Calculated properties

r²SCAN+D3(BJ) gives ordered Mg0.5Cd0.5Te0.75S0.25 (space group Cm, No. 8) (remark: doubtful: it includes the strain energy of another functional's geometry) a MgCdS2–MgCdTe2 mixing energy (Cm endmembers as reference) of 10.07 meV per atom.